Calculated properties

orthorhombic AgInS2(100) surface (Pna21), outermost layer AgInS2, subsurface AgInS2 and AgInS2 by DFT (r2SCAN) => filled surface states above valence top 0.21 eV, tensile surface stress averaged over directions 0.3 N/m
orthorhombic MgCd2S3(310) surface (Cmc21), outermost layer MgCd2S3, subsurface MgCd2S3 by DFT (r2SCAN) => filled surface states above valence top 0.25 eV, tensile surface stress averaged over directions -0.1 N/m
monoclinic In2Si2O7(110) surface (C2/m), outermost layer 2 O, subsurface In by DFT (r2SCAN) => filled surface states above valence top 0.28 eV, empty surface states below conduction bottom 0.35 eV, tensile surface stress averaged over directions 3.5 N/m
orthorhombic BaTiOF4(110) surface (Pbcm), outermost layer F, subsurface Ba by DFT (r2SCAN) => filled surface states above valence top 0.15 eV, tensile surface stress averaged over directions 0.0 N/m